Calculated properties

Si5C [I-4m2], (1 0 0) slab, slab thickness 3.6 Å, H-passivated; r2SCAN+rVV10; calculated E_gap 1.14 eV
ordered MgSn0.5Ge0.5O3 [R3]; GGA-PBEsol (remark: doubtful: it includes the strain energy of another functional's geometry); mixing enthalpy with respect to R-3 MgSnO3 and R-3 MgGeO3 11.22 meV atom⁻¹